Q: What does LDA give for a neutral Fe-site vacancy in cubic AlNiFeTi in F-43m (32 atoms/cell)?
A: The density of states N(E) averaged over approximately EF ± 0.4 eV is 0.735 states/eV per atom, the spin polarization near the Fermi level is 2.50 %, the net spin magnetization integrated over the cell is 1.128 μ_B and the maximum site-projected spin moment is 0.161 μ_B.

Task: estimate the r²SCAN+rVV10 result for a vanadium atom occupying a Sb lattice site in famatinite (Cu3SbS4) (site fraction 1/4) (remark: doubtful: the average over energy may be far from the value at the Fermi level itself, and can even change the other way).
Answer: density of states N(E) averaged over approximately EF ± 0.4 eV 0.267 states/eV per atom

Q: What does LDA give for a neutral Sc vacancy (site 3 of 3) in Sc5BiSe4 in Immm (30-atom cell)?
A: The density of states N(E) averaged over approximately EF ± 0.4 eV is 0.552 states/eV per atom.

Task: estimate the r2SCAN result for Au substituting for Cu (site 1 of 2) in SrCu3 in R-3m (1 in 24).
Answer: density of states N(E) averaged over approximately EF ± 0.4 eV 0.370 states/eV per atom